monoclinic HfO₂ [P2₁/c, no. 14], pair made of a substitutional C impurity at the O site and a substitutional Nb impurity at the Hf site, charge state -1, at the O site coordinated by 4 Hf at 2.14–2.25 Å by DFT-r2SCAN -> net Bader charge of one oxygen atom located 4.7 Å from the centre of the defect -1.30 e, net Bader charge of one oxygen atom located 5.0 Å from the centre of the defect -1.30 e
rutile TiO2 [P42/mnm], Ga on Ti's site next to interstitial H, charge 0 by DFT-r2SCAN -> net Bader charge of one oxygen atom located 4.3 Å from the centre of the defect -1.16 e, net Bader charge of one oxygen atom located 4.7 Å from the centre of the defect -1.17 e